Pr2K4TeSe2S4 (No. 3), gap: HSE06, wavelength: 589, thickness: 500 | r2SCAN (remark: 4f levels left out) | calculated Kane energy at the minimum direct band gap 0.00 eV
MgCaLiNaP2 (No. 156) | TASK | calculated band gap 2.26 eV
Mo3MgBaO8 (No. 186), temperature: 300 | r²SCAN+U | maximum directional κ_L at 300 K from the r2SCAN+U phonon Boltzmann transport equation 10.69 W/(m·K) | orientation-averaged κ_ph at 300 K with all elements monoisotopic (Boltzmann transport, r2SCAN with a Hubbard U correction) 8.53 W/(m·K) | four-phonon scattering fraction for heat-carrying modes at 300 K from the Boltzmann transport equation with r2SCAN+U 4.0 % | Λ_50 (r2SCAN+U phonon BTE, 300 K) 41.8 nm | r2SCAN+U phonon thermal conductivity in the a direction at 300 K from Boltzmann transport theory 10.69 W/(m·K) | b-axis κ_L at 300 K from the phonon BTE with r2SCAN+U 10.69 W/(m·K)
Ti7Hf3O20(010) surface (No. 14) | r2SCAN | E_surf 1.03 J/m^2
HfS (I41md) | r2SCAN | E_f -1.69 eV atom⁻¹
InAl3Bi4 (I-42m) | r2SCAN | E_f -0.02 eV atom⁻¹
HgI2-type zinc(II) chloride | HSE06+D3 | E_f -1.35 eV atom⁻¹; vs experimental value: ZnCl2 (phase not stated): formation enthalpy = -415.89 kJ/mol (298 K)
Sr4PtBi2 (I-42d) | r2SCAN | atomic volume 34.7 A^3/atom